1. TiNb4C4 (I4/m), (001) surface: RPBE nitrogen adsorption energy calculated with the RPBE functional -2.08 eV
2. Sn3La6O2 (I4/mmm), (001) surface plane: RPBE nitrogen adsorption energy calculated with the RPBE functional -0.39 eV
3. MgGeAs2 (I-42d): RPBE nitrogen adsorption energy calculated with the RPBE functional 1.41 eV
4. In2Sc6O (Fm-3m), (100) surface plane: RPBE nitrogen adsorption energy calculated with the RPBE functional -3.86 eV
5. Zr2PdGa3 (Cm), (001) surface: RPBE nitrogen adsorption energy calculated with the RPBE functional -1.23 eV
6. Mg17TlAl11 (Cm), (110) surface: RPBE nitrogen adsorption energy calculated with the RPBE functional -0.66 eV
7. SnCoAs (P21/c), (100) surface plane: RPBE nitrogen adsorption energy calculated with the RPBE functional 1.40 eV
8. GaMn2C MAX phase, (10-10) surface plane: RPBE nitrogen adsorption energy calculated with the RPBE functional 0.33 eV
9. Co2Sm2Cl (R-3m), (0001) surface plane: RPBE nitrogen adsorption energy calculated with the RPBE functional -1.21 eV
10. Ti3ScN4 (R-3m), (01-18) surface plane: RPBE nitrogen adsorption energy calculated with the RPBE functional 1.24 eV
11. InZr2C MAX phase, (0001) surface plane: RPBE nitrogen adsorption energy calculated with the RPBE functional -2.31 eV
12. Y3Al (Pm-3m), (111) surface, slab: large: RPBE nitrogen adsorption energy calculated with the RPBE functional -2.27 eV
13. TlCo2Th2 (Cmmm), (010) surface plane: RPBE nitrogen adsorption energy calculated with the RPBE functional -1.09 eV
14. Ir3Y (R-3m), (0001) surface plane: RPBE nitrogen adsorption energy calculated with the RPBE functional -0.54 eV
15. CoGeAs (Pmn21), (110) surface: RPBE nitrogen adsorption energy calculated with the RPBE functional 0.92 eV
16. Cu2LaGe2 (I4/mmm), (103) surface plane: RPBE nitrogen adsorption energy calculated with the RPBE functional 0.27 eV